r2SCAN+rVV10 run on wurtzite Al0.67Sc0.33N(0001) film sandwiched between two Pt(111) electrodes under short-circuit boundary conditions, 8 cation planes thick, ordered alloy with zigzag chains of the rarer cation, fcc Pt strained to fit the film, abrupt single-domain model, with Mo in place of the metal of the electrode's first plane at its top interface, polarized toward the top interface, at the interface that the polarization points toward (remark: not checked against measurements; an electrode reconstructed) finished: areal density of contacts between scandium in the film and molybdenum in the electrode = 18.1 per nm², shortest distance from a film scandium atom to an electrode molybdenum atom = 2.78 Å, average Sc(film)–Mo(electrode) contact distance = 3.58 Å, areal density of contacts between aluminum in the film and molybdenum in the electrode = 21.7 per nm², shortest distance from a film aluminum atom to an electrode molybdenum atom = 2.96 Å, average Al(film)–Mo(electrode) contact distance = 3.01 Å